Calculated properties

[r2SCAN+rVV10] free-standing (111) slab of polar orthorhombic (Pca21) Hf0.5Zr0.5O2 with 6 cation layers, polar axis c, Hf and Zr in alternate planes, with 1 × (OH⁻ added on the positive face and H⁺ added on the negative face), doped with 1 Ti for Hf per 45 Å² cell, dopants in the outermost cation layer at the polarization's negative face (remark: this method missed its lab check): segregation energy from the film's middle (negative if favorable) = -0.303 eV per Ti